Relaxed structures from a DFT study of interstitial Be at the Ga core of the 30° Shockley partial in GaSb (F-43m)

They can include metastable forms and reference structures, such as a clean host or a free molecule. Learned potentials proposed many of the starting structures, and made any amorphous part.

The defect in the dipole's cell (BeGa288Sb288, charge +2), relaxed in r2SCAN:
577
Lattice="23.1983 -21.2788 1.0439 21.9976 21.2788 -0.9209 0 0 17.3492" pbc="T T T"
Sb 13.516 10.172 -0.395
Ga 16.044 11.03 -0.256
Ga 31.075 11.063 -0.31
Sb 18.607 6.633 -0.201
Sb 26.129 6.623 -0.165
Ga 21.117 7.507 -0.166
Ga 28.623 7.504 -0.221
Sb 21.089 10.164 -0.181
Sb 28.592 10.154 -0.226
Ga 23.596 11.042 -0.173
Sb 16.082 13.705 -0.248
Ga 26.097 14.586 -0.165
Ga 18.673 3.979 -0.129
Ga 26.2 3.971 -0.107
Sb 23.597 13.699 -0.136
Ga 18.603 14.586 -0.142
Sb 26.121 17.242 -0.086
Sb 18.661 17.257 -0.085
Ga 21.195 18.157 -0.025
Sb 14.02 -0.484 0.15
Ga 16.463 0.447 0.057
Ga 23.83 0.432 0.05
Ga 14.037 -3.146 0.305
Ga 29.054 -3.094 0.255
Sb 34.157 -3.901 0.397
Ga 11.61 -6.827 0.502
Ga 34.196 -6.59 0.511
Sb 11.628 -4.214 0.509
Sb 9.08 -7.584 0.642
Ga 6.611 -3.132 0.772
Ga 36.703 -3.146 0.828
Sb 6.651 -0.455 0.934
Ga 4.218 0.483 1.047
Sb 44.596 -0.457 1.194
Ga 42.121 0.447 1.206
Sb 4.572 3.122 1.306
Ga 7.129 3.988 1.376
Sb 37.011 -0.49 1.496
Sb 7.182 6.65 1.478
Ga 37.279 4.101 1.559
Sb 37.35 6.729 1.65
Ga 9.72 7.493 1.691
Ga 12.258 11.076 1.749
Sb 12.362 3.041 1.83
Sb 34.836 3.194 1.824
Ga 32.36 7.561 1.802
Sb 32.343 10.2 1.83
Ga 14.868 3.969 1.947
Sb 14.813 6.63 1.86
Sb 29.887 6.635 1.938
Sb 17.315 10.168 1.929
Sb 10.368 -0.676 2.005
Ga 29.944 3.982 2.005
Sb 22.375 6.623 2.013
Ga 17.331 7.506 1.952
Ga 24.876 7.502 2.005
Sb 24.844 10.156 1.992
Ga 19.831 11.042 1.986
Ga 27.342 11.035 1.951
Sb 19.85 13.704 2.024
Sb 27.334 13.686 1.984
Ga 22.362 14.589 2.044
Sb 32.543 -0.43 2.121
Sb 19.943 3.09 2.064
Sb 27.463 3.088 2.065
Ga 22.444 3.97 2.076
Sb 22.408 17.247 2.132
Ga 24.917 18.152 2.111
Sb 25.134 -0.453 2.21
Ga 20.098 0.441 2.24
Ga 27.624 0.437 2.168
Ga 22.781 -17.263 2.349
Sb 17.611 -0.45 2.287
Ga 12.737 0.434 2.263
Sb 20.269 -18.168 2.379
Sb 22.837 -14.607 2.429
Ga 25.351 -13.723 2.44
Ga 22.831 -6.638 2.438
Sb 22.769 -3.985 2.368
Ga 17.754 -3.103 2.394
Ga 25.27 -3.104 2.372
Ga 17.855 -13.696 2.489
Sb 25.37 -11.066 2.472
Sb 17.855 -11.049 2.521
Ga 20.355 -10.169 2.472
Ga 27.886 -10.188 2.518
Sb 20.33 -7.519 2.455
Sb 27.874 -7.528 2.491
Ga 15.314 -6.66 2.537
Sb 15.273 -4.007 2.482
Sb 30.334 -3.983 2.47
Ga 32.831 -3.047 2.506
Ga 30.388 -6.643 2.571
Ga 10.338 -3.265 2.616
Sb 32.939 -11.103 2.683
Ga 12.847 -10.216 2.663
Sb 12.835 -7.576 2.695
Sb 35.456 -7.51 2.734
Ga 34.847 0.683 2.671
Ga 7.828 -6.716 2.828
Sb 7.842 -4.073 2.887
Ga 38.023 -6.818 2.996
Sb 38.018 -4.06 3.007
Ga 8.113 0.451 2.993
Ga 40.625 -3.168 3.15
Sb 3.053 -0.459 3.22
Ga 0.589 0.469 3.287
Sb 40.87 -0.445 3.42
Be 38.384 -1.555 3.452
Sb 8.435 3.066 3.53
Ga 38.476 0.756 3.619
Sb 38.543 3.347 3.75
Ga 36.104 7.569 3.849
Ga 11.002 3.878 3.923
Sb 10.996 6.569 3.892
Sb 13.516 10.17 3.949
Ga 33.629 4.157 3.988
Sb 33.592 6.766 3.981
Ga 13.516 7.488 4.003
Ga 31.094 11.053 4.023
Sb 18.6 6.626 4.139
Ga 28.633 7.518 4.112
Sb 28.599 10.167 4.109
Ga 16.042 11.028 4.091
Sb 16.152 3.087 4.159
Sb 31.209 3.091 4.157
Ga 18.667 3.969 4.213
Ga 26.203 3.971 4.228
Sb 26.141 6.624 4.169
Ga 21.111 7.504 4.173
Sb 21.09 10.162 4.157
Ga 23.597 11.045 4.164
Sb 16.079 13.702 4.155
Sb 23.608 13.703 4.201
Ga 18.598 14.591 4.19
Ga 26.112 14.592 4.171
Sb 26.159 17.252 4.248
Ga 31.292 0.413 4.306
Sb 23.714 3.087 4.254
Sb 18.634 17.261 4.302
Ga 21.168 18.157 4.306
Sb 28.82 -0.452 4.388
Sb 21.395 -0.45 4.394
Ga 16.295 0.442 4.426
Ga 23.88 0.437 4.371
Sb 24.008 -18.152 4.513
Ga 26.534 -17.255 4.527
Ga 21.509 -3.101 4.527
Sb 13.794 -0.478 4.544
Ga 19.099 -17.217 4.574
Sb 19.102 -14.571 4.646
Sb 26.6 -14.6 4.614
Ga 21.608 -13.699 4.608
Sb 21.608 -11.049 4.639
Ga 24.115 -10.173 4.637
Sb 24.091 -7.52 4.617
Ga 19.077 -6.642 4.626
Ga 26.601 -6.646 4.645
Sb 19.019 -3.99 4.561
Sb 26.541 -3.992 4.565
Ga 14.01 -3.127 4.645
Ga 29.044 -3.096 4.606
Ga 29.126 -13.724 4.68
Sb 29.158 -11.059 4.701
Ga 16.606 -10.176 4.702
Sb 16.584 -7.53 4.691
Sb 34.207 -3.885 4.743
Sb 14.119 -11.079 4.797
Ga 31.684 -10.184 4.825
Sb 31.692 -7.504 4.766
Ga 11.547 -6.651 4.849
Ga 34.212 -6.578 4.874
Sb 11.523 -3.982 4.862
Sb 9.074 -7.578 4.979
Ga 6.671 -3.145 5.103
Ga 36.768 -3.138 5.231
Sb 6.917 -0.478 5.21
Ga 34.897 0.688 5.167
Ga 4.42 0.455 5.338
Sb 44.511 -0.455 5.546
Sb 4.6 3.112 5.633
Sb 37.228 -0.474 5.694
Ga 42.044 0.465 5.692
Ga 7.144 3.98 5.694
Sb 7.194 6.644 5.803
Ga 37.305 4.123 5.999
Sb 37.36 6.747 6.011
Ga 9.726 7.494 6.021
Sb 34.872 3.183 6.087
Ga 12.254 11.086 6.089
Sb 12.323 3.022 6.188
Sb 14.8 6.614 6.203
Ga 32.353 7.571 6.184
Sb 32.341 10.207 6.186
Ga 14.848 3.946 6.292
Ga 29.936 3.987 6.304
Sb 22.378 6.624 6.347
Sb 29.88 6.639 6.275
Ga 17.322 7.495 6.293
Ga 24.878 7.501 6.336
Sb 17.312 10.159 6.27
Sb 24.843 10.154 6.329
Ga 19.828 11.043 6.319
Ga 27.341 11.031 6.29
Sb 27.328 13.681 6.329
Sb 32.756 -0.386 6.415
Sb 19.949 3.09 6.399
Sb 27.456 3.089 6.404
Ga 22.448 3.97 6.411
Sb 19.849 13.707 6.358
Ga 22.361 14.593 6.376
Ga 24.918 18.159 6.431
Ga 20.124 0.441 6.536
Ga 27.579 0.437 6.546
Sb 22.407 17.252 6.456
Sb 17.645 -0.455 6.558
Sb 25.101 -0.456 6.573
Sb 20.256 -18.151 6.741
Ga 22.774 -17.255 6.696
Sb 22.766 -3.986 6.712
Ga 17.756 -3.107 6.718
Ga 25.266 -3.105 6.713
Sb 22.833 -14.6 6.772
Ga 17.865 -13.688 6.838
Ga 25.347 -13.712 6.782
Sb 25.372 -11.056 6.81
Ga 20.358 -10.166 6.816
Sb 20.328 -7.516 6.8
Sb 27.886 -7.517 6.828
Ga 22.83 -6.638 6.781
Sb 15.276 -4.012 6.802
Sb 30.372 -3.96 6.802
Ga 12.571 0.418 6.763
Sb 17.858 -11.043 6.864
Ga 27.89 -10.178 6.859
Ga 15.321 -6.663 6.862
Ga 30.403 -6.626 6.908
Ga 32.882 -3.019 6.855
Sb 32.942 -11.103 7.019
Ga 12.847 -10.22 6.965
Sb 12.838 -7.581 6.96
Sb 35.464 -7.508 7.081
Ga 10.308 -3.261 7.141
Ga 7.821 -6.727 7.171
Ga 37.984 -6.653 7.334
Sb 7.818 -4.088 7.26
Sb 38.05 -3.976 7.425
Ga 40.594 -3.114 7.529
Sb 3.102 -0.45 7.477
Ga 7.94 0.477 7.498
Ga 0.63 0.465 7.568
Sb 10.291 -0.669 7.752
Sb 40.796 -0.461 7.835
Sb 8.396 3.089 7.887
Ga 38.34 0.5 8.002
Sb 38.526 3.158 8.106
Sb 10.985 6.578 8.234
Ga 36.098 7.59 8.204
Ga 10.98 3.891 8.272
Ga 33.633 4.009 8.31
Sb 33.625 6.665 8.307
Ga 13.51 7.494 8.34
Sb 13.516 10.175 8.284
Sb 28.592 10.155 8.448
Ga 16.038 11.05 8.419
Ga 31.075 11.063 8.362
Sb 16.171 3.084 8.495
Sb 31.171 3.123 8.485
Ga 18.674 3.979 8.547
Sb 18.608 6.633 8.475
Sb 26.129 6.623 8.509
Ga 21.117 7.51 8.508
Ga 28.623 7.504 8.452
Sb 21.088 10.167 8.493
Ga 23.594 11.044 8.501
Sb 16.067 13.721 8.45
Sb 23.595 13.702 8.539
Ga 18.593 14.588 8.527
Ga 26.096 14.587 8.509
Ga 31.406 0.484 8.559
Sb 23.709 3.085 8.594
Ga 26.2 3.972 8.566
Sb 18.665 17.246 8.62
Sb 26.118 17.243 8.586
Ga 21.187 18.156 8.646
Sb 21.342 -0.45 8.744
Sb 28.916 -0.446 8.684
Ga 16.463 0.447 8.732
Ga 23.83 0.433 8.722
Sb 24.017 -18.155 8.844
Sb 14.02 -0.484 8.825
Ga 26.541 -17.26 8.853
Ga 19.03 -17.243 8.931
Sb 26.605 -14.604 8.943
Sb 19.003 -3.986 8.9
Sb 26.553 -3.985 8.898
Ga 21.496 -3.1 8.866
Ga 29.062 -3.094 8.934
Sb 19.087 -14.593 8.994
Ga 21.592 -13.711 8.951
Ga 29.132 -13.736 9.01
Sb 21.607 -11.057 8.978
Sb 29.158 -11.069 9.037
Ga 16.594 -10.177 9.043
Ga 24.114 -10.175 8.977
Sb 16.568 -7.528 9.032
Sb 24.098 -7.52 8.954
Ga 19.063 -6.638 8.967
Ga 26.607 -6.64 8.98
Ga 14.037 -3.146 8.98
Sb 14.093 -11.047 9.142
Sb 31.687 -7.508 9.106
Sb 34.218 -3.885 9.101
Ga 31.681 -10.186 9.16
Ga 11.61 -6.828 9.178
Ga 34.201 -6.572 9.21
Sb 11.627 -4.215 9.185
Sb 9.08 -7.584 9.316
Ga 6.608 -3.132 9.445
Ga 36.753 -3.034 9.591
Sb 6.649 -0.455 9.605
Ga 4.216 0.482 9.719
Sb 44.608 -0.458 9.864
Ga 42.146 0.462 9.954
Sb 4.57 3.122 9.981
Sb 36.931 -0.393 10.091
Ga 7.127 3.987 10.05
Sb 7.182 6.649 10.153
Ga 37.31 4.065 10.315
Sb 37.357 6.701 10.339
Ga 9.718 7.494 10.365
Ga 12.253 11.088 10.424
Sb 12.361 3.042 10.505
Sb 34.83 3.223 10.509
Sb 14.812 6.631 10.534
Ga 32.358 7.565 10.476
Sb 32.341 10.203 10.503
Ga 14.868 3.971 10.621
Sb 29.885 6.637 10.612
Ga 17.329 7.513 10.625
Sb 17.311 10.174 10.6
Ga 27.341 11.037 10.625
Sb 10.366 -0.675 10.678
Sb 19.944 3.09 10.739
Sb 27.46 3.088 10.738
Ga 22.444 3.972 10.75
Ga 29.94 3.984 10.681
Sb 22.374 6.626 10.687
Ga 24.875 7.504 10.679
Sb 24.843 10.157 10.666
Ga 19.828 11.046 10.659
Sb 19.844 13.705 10.697
Sb 27.332 13.688 10.659
Ga 22.354 14.593 10.718
Sb 32.52 -0.432 10.807
Ga 27.621 0.437 10.837
Sb 22.406 17.25 10.805
Ga 24.914 18.151 10.785
Sb 25.131 -0.454 10.881
Ga 12.736 0.434 10.937
Ga 20.099 0.442 10.915
Ga 22.777 -17.255 11.028
Sb 22.768 -3.986 11.042
Ga 25.269 -3.104 11.044
Sb 17.612 -0.45 10.962
Sb 20.272 -18.154 11.066
Sb 22.839 -14.603 11.107
Ga 25.352 -13.72 11.117
Sb 25.371 -11.064 11.147
Ga 20.354 -10.17 11.149
Sb 20.33 -7.52 11.13
Ga 22.831 -6.638 11.113
Sb 30.346 -3.981 11.146
Ga 17.754 -3.102 11.069
Ga 17.85 -13.696 11.177
Sb 17.855 -11.05 11.198
Ga 27.886 -10.187 11.193
Sb 27.874 -7.528 11.165
Ga 15.314 -6.659 11.213
Ga 30.387 -6.641 11.246
Sb 15.273 -4.006 11.157
Ga 32.849 -3.05 11.192
Ga 12.846 -10.213 11.346
Ga 10.335 -3.263 11.289
Ga 34.804 0.714 11.343
Sb 32.94 -11.103 11.357
Sb 12.834 -7.574 11.373
Sb 35.474 -7.509 11.408
Ga 7.827 -6.716 11.502
Sb 7.839 -4.073 11.561
Ga 38.002 -6.658 11.651
Sb 38.063 -3.993 11.721
Ga 8.109 0.451 11.667
Ga 40.61 -3.125 11.832
Sb 3.06 -0.46 11.895
Ga 0.596 0.462 11.963
Sb 40.885 -0.472 12.081
Ga 38.424 0.406 12.201
Sb 8.434 3.065 12.204
Sb 38.542 3.092 12.418
Ga 36.111 7.56 12.529
Ga 11.001 3.878 12.597
Sb 10.996 6.569 12.566
Sb 13.517 10.171 12.619
Ga 33.617 4.178 12.664
Sb 33.589 6.782 12.658
Ga 13.515 7.491 12.676
Ga 31.093 11.052 12.698
Sb 16.152 3.088 12.834
Sb 31.204 3.096 12.831
Sb 18.599 6.629 12.811
Sb 26.141 6.625 12.844
Ga 21.11 7.507 12.849
Ga 28.632 7.519 12.786
Sb 21.087 10.165 12.832
Sb 28.597 10.168 12.783
Ga 16.038 11.048 12.757
Ga 23.595 11.046 12.839
Sb 16.063 13.717 12.783
Ga 26.11 14.593 12.846
Sb 23.713 3.087 12.928
Ga 18.667 3.972 12.887
Ga 26.202 3.971 12.902
Sb 23.605 13.705 12.874
Ga 18.586 14.587 12.867
Sb 26.156 17.252 12.924
Ga 23.882 0.437 13.045
Ga 31.265 0.418 12.978
Sb 18.648 17.246 12.95
Ga 21.166 18.152 12.986
Sb 21.396 -0.45 13.069
Sb 28.801 -0.454 13.061
Ga 16.295 0.443 13.101
Sb 24.005 -18.156 13.188
Ga 26.529 -17.257 13.202
Sb 19.019 -3.991 13.235
Sb 26.535 -3.996 13.236
Ga 21.509 -3.102 13.202
Sb 13.793 -0.477 13.218
Ga 19.023 -17.259 13.25
Sb 19.087 -14.606 13.322
Sb 26.599 -14.602 13.289
Ga 21.588 -13.716 13.283
Sb 21.601 -11.062 13.314
Ga 24.108 -10.18 13.312
Sb 24.087 -7.526 13.292
Ga 26.596 -6.65 13.318
Ga 19.077 -6.642 13.301
Ga 14.009 -3.126 13.32
Ga 29.036 -3.098 13.271
Ga 29.124 -13.726 13.354
Sb 29.156 -11.062 13.376
Ga 16.605 -10.177 13.378
Sb 16.584 -7.53 13.366
Sb 31.692 -7.507 13.438
Sb 34.235 -3.886 13.423
Sb 14.121 -11.086 13.475
Ga 31.681 -10.185 13.497
Ga 11.545 -6.647 13.524
Ga 34.208 -6.573 13.53
Sb 11.521 -3.978 13.536
Sb 9.073 -7.578 13.654
Ga 6.669 -3.145 13.779
Ga 36.795 -3.073 13.883
Sb 6.916 -0.479 13.887
Ga 34.89 0.704 13.856
Ga 4.419 0.454 14.015
Sb 44.523 -0.46 14.225
Ga 42.058 0.463 14.288
Sb 4.599 3.111 14.307
Sb 37.168 -0.464 14.391
Ga 7.142 3.979 14.369
Sb 7.193 6.643 14.477
Ga 37.336 4.058 14.598
Sb 34.868 3.2 14.75
Sb 37.368 6.695 14.674
Ga 9.725 7.492 14.695
Ga 12.253 11.083 14.757
Sb 12.322 3.023 14.862
Sb 14.8 6.614 14.876
Ga 32.351 7.574 14.862
Sb 17.311 10.162 14.933
Sb 32.34 10.209 14.864
Ga 14.848 3.947 14.967
Ga 29.933 3.989 14.977
Sb 22.378 6.624 15.022
Sb 29.878 6.641 14.951
Ga 17.321 7.498 14.964
Ga 24.878 7.501 15.011
Sb 24.842 10.154 15.003
Ga 19.827 11.043 14.998
Ga 27.34 11.031 14.965
Sb 19.847 13.706 15.03
Sb 27.327 13.68 15.003
Sb 32.735 -0.373 15.078
Sb 19.949 3.091 15.074
Sb 27.455 3.089 15.08
Ga 22.448 3.97 15.087
Ga 22.36 14.591 15.052
Sb 22.41 17.25 15.132
Ga 24.92 18.158 15.111
Sb 17.646 -0.455 15.232
Ga 20.125 0.442 15.211
Ga 27.574 0.437 15.223
Sb 25.098 -0.456 15.251
Sb 20.253 -18.157 15.401
Ga 22.764 -17.256 15.367
Sb 22.832 -14.603 15.444
Sb 22.765 -3.988 15.386
Ga 17.757 -3.107 15.392
Ga 25.263 -3.107 15.386
Ga 12.571 0.418 15.438
Ga 17.856 -13.699 15.503
Ga 25.344 -13.713 15.455
Sb 17.856 -11.052 15.538
Sb 25.37 -11.058 15.484
Ga 20.354 -10.172 15.489
Ga 27.887 -10.18 15.532
Sb 20.327 -7.521 15.475
Sb 27.882 -7.519 15.501
Ga 15.32 -6.662 15.536
Ga 22.828 -6.641 15.455
Sb 15.276 -4.011 15.476
Sb 30.355 -3.963 15.471
Ga 32.854 -3.008 15.48
Ga 12.846 -10.216 15.635
Sb 12.838 -7.579 15.633
Ga 30.399 -6.628 15.574
Sb 32.941 -11.106 15.691
Sb 35.465 -7.514 15.739
Ga 7.821 -6.728 15.847
Ga 10.307 -3.259 15.816
Sb 7.818 -4.089 15.935
Ga 37.991 -6.673 15.985
Sb 38.057 -4.006 16.05
Ga 40.594 -3.122 16.16
Sb 3.103 -0.451 16.159
Ga 0.629 0.463 16.239
Ga 7.94 0.477 16.174
Sb 10.291 -0.668 16.428
Sb 40.79 -0.465 16.44
Ga 38.322 0.454 16.644
Sb 8.396 3.089 16.561
Sb 38.513 3.121 16.761
Ga 36.1 7.585 16.845
Ga 10.98 3.89 16.947
Sb 10.985 6.577 16.908
Ga 33.636 4.005 16.971
Sb 33.627 6.662 16.984
Ga 13.51 7.491 17.015
Ga 31.402 0.484 17.223
Sb 16.171 3.084 17.169
Sb 31.171 3.124 17.157
Sb 23.709 3.084 17.269
Sb 21.341 -0.45 17.42
Sb 28.914 -0.445 17.364
Sb 24.016 -18.157 17.513
Ga 26.541 -17.261 17.527
Ga 21.496 -3.101 17.54
Ga 19.018 -17.264 17.589
Sb 26.604 -14.606 17.615
Ga 21.586 -13.719 17.622
Sb 24.096 -7.523 17.629
Ga 19.062 -6.639 17.64
Sb 19.003 -3.986 17.575
Sb 26.548 -3.986 17.573
Sb 19.082 -14.608 17.659
Ga 29.131 -13.738 17.684
Sb 21.604 -11.063 17.652
Sb 29.156 -11.071 17.71
Ga 16.594 -10.178 17.713
Ga 24.111 -10.179 17.65
Sb 16.567 -7.529 17.706
Ga 26.605 -6.643 17.654
Sb 14.094 -11.05 17.806
Ga 31.679 -10.193 17.831
Sb 31.679 -7.514 17.777
